r2SCAN meta-GGA predicts that migration of the In(C)–V(C) pair in diamond (C) (path: the lowest for long-range travel, charge +1) (remark: this method missed its lab check) has a migration volume (positive if pressure raises the barrier) of 7.4 Å³, a slope of the migration barrier with tensile biaxial strain in the (001) plane (minimum over orientations) of -476 meV/%, a slope of the migration barrier with tensile biaxial strain in the (001) plane (maximum over orientations) of -291 meV/%, a slope of the migration barrier with tensile strain under uniaxial stress along [110] (minimum over orientations) of -591 meV/% and a slope of the migration barrier with tensile strain under uniaxial stress along [110] (maximum over orientations) of 122 meV/%.
DFT (PBEsol) predicts that migration of the Al(Ni)–V(Ni) pair in MnP-type NiSi (path: the lowest for long-range travel along one line) (remark: a rival form or path lies close; not checked against measurements) has a migration volume (positive if pressure raises the barrier) of 6.7 Å³, a slope of the migration barrier with tensile biaxial strain in the (001) plane of -163 meV/% and a slope of the migration barrier with tensile strain under uniaxial stress along [100] of -99 meV/%.